Computed values

Ba2Mn(BO3)2 [R-3m] was studied in r2SCAN+U, where its vibrational Helmholtz energy A_vib at 50 K equals 81 meV/atom, its vibrational Helmholtz energy A_vib at 100 K equals 79 meV/atom, its vibrational Helmholtz energy A_vib at 200 K equals 67 meV/atom, its vibrational Helmholtz energy A_vib at 298 K equals 49 meV/atom, its vibrational Helmholtz energy A_vib at 600 K equals -42 meV/atom and its vibrational Helmholtz energy A_vib at 1000 K equals -215 meV/atom. Mg3PtO2(BO3)2 [C2/m] was studied in r2SCAN, where its Mg root mean square displacement (1D RMSD) at 298 K equals 0.072 Å, its Pt root mean square displacement (1D RMSD) at 298 K equals 0.049 Å, its B root mean square displacement (1D RMSD) at 298 K equals 0.066 Å and its O root mean square displacement (1D RMSD) at 298 K equals 0.071 Å.